Crystal	Symmetry	Case	Method	Remark	Result
moly disilicide (MoSi2)	I4/mmm	freestanding 2.94 nm (110) film, 13 atomic layers, with 5.6 F atoms/nm² adsorbed in an ordered layer on the top face	PBEsol on rescaled r2SCAN geometries	this method missed its lab check on elements' work functions	work function Φ averaged over both faces 4.91 eV
hafnium(III) nitride (HfN)	Fm-3m	freestanding 0.39 nm (111) film, 3 atomic layers, both faces Hf-terminated	RPBE on rescaled r2SCAN geometries	this method missed its lab check on elements' work functions	work function 4.48 eV
rhodium (100) surface with adsorbed NO	-	1.16 nm² cell	rev-vdW-DF2	a forced packing, past saturation	work function at a coverage of 14.6 per nm² 5.98 eV; average net Bader charge on each adsorbate at 14.6 nm^-2 -0.31 e
titanium monoaluminide (TiAl)	P4/mmm	isolated [100] wire in vacuum, 1.01 nm in diameter,, indices of the four-atom cell, 20 atoms per repeat, as Al10Ti10	RPBE on rescaled r2SCAN geometries	this method missed its lab check on elements' work functions	work function 3.46 eV
layer of F adatoms on the Al-terminated (10-11) surface of Ni2Al3	-	1.21 nm² cell	rev-vdW-DF2	the surface itself rearranges; at best metastable in rev-vdW-DF2; may be far too high, as forms that rebuild the surface were set aside	work function at a coverage of 16.5 per nm² 5.26 eV; average net Bader charge on each adsorbate at 16.5 nm^-2 -0.92 e
cobalt monosilicide (CoSi)	P213	freestanding 1.75 nm (100) film, 32 atomic layers, both faces Co/Si-terminated and cut 0.87 Å above the next Co/Si layer, with 5.2 F atoms/nm² adsorbed in an ordered layer on the top face	r2SCAN	this method missed its lab check on elements' work functions; magnetic here, unlike the bulk, perhaps spuriously	work function Φ averaged over both faces 5.26 eV
I-adsorbed TiN(100) (θ = 1.4 I/nm², initially adsorbate-free surface)	-	0.71 nm² cell	RPBE//r2SCAN+rVV10	-	work function 4.40 eV; shift in work function (ΔΦ) caused by the surface modification 1.77 eV
adlayer of IrCp on Ir(100)	-	1.19 nm² cell	rev-vdW-DF2	-	work function at a coverage of 0.8 per nm² 4.67 eV; average net Bader charge on each adsorbate at 0.8 nm^-2 0.28 e; work function at a coverage of 1.7 per nm² 4.11 eV; average net Bader charge on each adsorbate at 1.7 nm^-2 0.19 e; work function at a coverage of 2.5 per nm² 3.94 eV; average net Bader charge on each adsorbate at 2.5 nm^-2 0.11 e